[DFT-r2SCAN] NbRu5Al4 in P4/mmm, (110) surface, 8.6 Å film: electronic DOS in a window of about ±0.2 eV centered on the Fermi energy = 0.742 states/eV per atom
[DFT-PBEsol] NbPtCu in #187: electronic DOS in a window of about ±0.4 eV centered on the Fermi energy = 0.604 states/eV per atom
[DFT-r2SCAN] Cd2GeAs4 in #62, substitutional Ga on the Ge site, on 1 of 4 sublattice sites: lattice parameter along the a axis = 7.238 Å, b = 7.497 Å, unit cell dimension c = 12.76 Å, ⟨d⟩ from the doped site to its 4 NNs = 2.459 Å, relative change in volume per atom = -0.308 %
[r2SCAN+SOC] V3Ag2SbS6 in #157, substitutional Cl on the S site (3-fold site), on 1 of 18 sublattice sites: electronic DOS in a window of about ±0.4 eV centered on the Fermi energy = 0.515 states/eV per atom
[DFT-r2SCAN] (110)-oriented Hf2TiRh3 surface in #123, 8.7 Å thick layer: mean nearest-neighbor separation = 2.667 Å, separation of the film's two opposite outermost atomic planes = 6.898 Å, shortest interatomic distance = 2.527 Å
[PET-MAD-S 1.6 (machine-learned potential)] Ta3NbAs2P2 in #8: formation enthalpy = -0.85 eV per atom
[HISS] (010)-oriented Ti5NbIr6 surface in #71, 10.5 Å thick layer: electronic DOS in a window of about ±0.2 eV centered on the Fermi energy = 0.387 states/eV per atom
[DFT-r2SCAN] (111)-oriented Y3Al surface in #221, 10.9 Å thick layer: electron work function = 3.48 eV
[r2SCAN-L] Ta2Pt9Ag in #123, neutral Pt vacancy defect (site 3 of 4), pure-element reservoirs, 24-atom supercell (remark: doubtful: it includes the strain energy of another functional's geometry): ΔE_f = 1.54 eV
[MACE-MPA-0 (machine-learned potential)] Ag2SnSe3 in Fdd2, (010) surface, 12.8 Å film: surface energy = 0.28 J/m²
[DFT-HSE06] Ba4PoI4 in C2/m, (001) surface, 10.4 Å film: electron work function = 2.29 eV
[DFT-r2SCAN] (010)-oriented BaPd5Ga2 surface in #71, 10.6 Å thick layer (remark: doubtful): electronic DOS in a window of about ±0.2 eV centered on the Fermi energy = 0.334 states/eV per atom
[DFT-PBEsol] (10-10)-oriented La3RhPt2In3 surface in #189, 13.3 Å thick layer: electronic DOS in a window of about ±0.2 eV centered on the Fermi energy = 0.699 states/eV per atom
[PET-MAD-S 1.6 (machine-learned potential)] RbLiCl2 in #129: formation enthalpy = -2.17 eV per atom
[DFT-HSE06] β-cobalt sulfate, substitutional F on the O site (3-fold site), on 1 of 32 sublattice sites (remark: not the ground state): computed widest gap in the density of states around E_F = 3.277 eV, computed ε(lowest unoccupied) − ε(highest occupied) = 0.020 eV, net μ_spin per cell = 23 Bohr magnetons, largest on-site spin moment = 2.701 Bohr magnetons
[r2SCAN+rVV10] tribarium silicate in #140, substitutional Be on the Si site, on 1 of 4 sublattice sites: net μ_spin per cell = 2 Bohr magnetons, largest on-site spin moment = 0.386 Bohr magnetons
[DFT-r2SCAN] Ba2Nb5O9 in #123, substitutional Na on the Nb site (5-fold site), on 1 of 10 sublattice sites: electronic DOS in a window of about ±0.4 eV centered on the Fermi energy = 0.139 states/eV per atom
[SOGGA] (110)-oriented LaYAg2 surface in #225, 13.0 Å thick layer: electron work function = 2.99 eV
[r2SCAN+SOC] Zr4TiZn in Cmmm, (100) surface, 10.8 Å film: surface energy = 1.62 J/m²
[DFT-r2SCAN] Cs3TlCd2Ti2O8 in #81: median of the optical transition energies = 7.679 eV
[DFT (LDA)] (110)-oriented ferroelectric orthorhombic hafnium oxide surface, 3.6 Å thick layer: electron affinity (EA) = 2.45 eV; vs expt.: HfO2 (phase not stated): electron affinity = 2.5 eV
[SOGGA] Hf4V4SiGe3 in #38 (remark: doubtful: it includes the strain energy of another functional's geometry): formation enthalpy = -0.73 eV per atom
[DFT-HSE06] MgBeCd2Te4 in Cm, (010) surface, 4.4 Å film: computed energy gap = 3.21 eV
[DSH] Pb3SnS4 in #11: computed widest gap in the density of states around E_F = 0.881 eV, computed ε(lowest unoccupied) − ε(highest occupied) = 0.881 eV